Simulation summary

Task: estimate the DFT (r2SCAN) result for Ir4La8Ba (C2/m).
Answer: average QTAIM atomic volume of Ba 49.7 Å^3, average QTAIM atomic volume of La 33.4 Å^3 and average QTAIM atomic volume of Ir 37.9 Å^3